Within r2SCAN+rVV10, hexagonal Pt2B (0001)/cubic ZnS (110) (remark: this method failed a lab check: work of separation) is found to have a work of separation of 1.50 J/m².
Within r2SCAN, AuGa2 in contact with CdSe (10-10) is found to have an interface energy of 0.399 J/m².
F-43m AlP(100) on P63mc ZnO(11-20) was studied in r2SCAN+rVV10 with HSE06 band edges, where its valence offset (film less substrate) equals 1.49 eV and its conduction offset (film less substrate) equals 1.23 eV.
Within r2SCAN+rVV10 with HSE06 band edges, the trigonal Ag2F (10-10)/rhombohedral CuAlO2 (01-12) interface (remark: this method failed a lab check: a barrier's change between two metals on one substrate) is found to have an electron barrier of 2.48 eV and a hole barrier of 1.02 eV.
amorphous Mg0.5Si0.5O1.09N0.27 on 4H-SiC was studied in r2SCAN (remark: a learned potential made the glass), where its insulator density equals 2.67 g/cm³ and its insulator's optical permittivity equals 2.71.
Mg2PbO4 (space group Imma) was studied in DD-r2SCANH with spin-orbit coupling, where its computed band gap equals 3.59 eV.
cubic CaS (100)/cubic ZnAl2O4 (100) was studied in r2SCAN+rVV10 with HSE06 band edges, where its valence offset (film less substrate) equals 2.03 eV and its conduction offset (film less substrate) equals -0.614 eV.
I41/amd LuVO4(110) on 4H SiC(10-10) was studied in r2SCAN+rVV10 with HSE06 band edges, where its valence offset (film less substrate) equals -2.74 eV and its conduction offset (film less substrate) equals -1.46 eV.
Sn7In15Mg9BiN32 (space group Cm) was studied in r2SCAN, where its density equals 6.04 g/cm³, its energy above competing phases equals 31 meV/atom and its cohesive energy equals 3.87 eV/atom.
Ga2Zn3V8TaC4 (space group P-6m2) was studied in r2SCAN, where its computed band gap equals 0.00 eV.
Within r2SCAN+rVV10 with HSE06 band edges, R-3m MgCN2(01-12) on P-3m1 SnS2(0001) is found to have a valence offset (film less substrate) of 1.12 eV and a conduction offset (film less substrate) of 3.86 eV.
Within r2SCAN+rVV10 with HSE06 band edges, the RhTe2/1L phosphorene contact (remark: this method failed a lab check: a barrier's change between two contacts, against spectra) is found to have an electron barrier of 1.09 eV and a hole barrier of 0.431 eV.